formula  symmetry  case  method  result
Sr4Ni3P  Pmm2  on the lattice of Sr4Pt3P  DFT (r2SCAN)  mean distance to the nearest neighbour 2.652 Å; mean distance from the Ni site to its first shell of neighbours 2.817 Å
zinc selenide (ZnSe)  R3m  +1.5% biaxial strain in (0001), no Poisson relaxation  hybrid DFT (HSE06)  mean distance to the nearest neighbour 2.487 Å; shortest distance from Zn to its first shell of neighbours 2.484 Å; longest distance from Zn to its first shell of neighbours 2.496 Å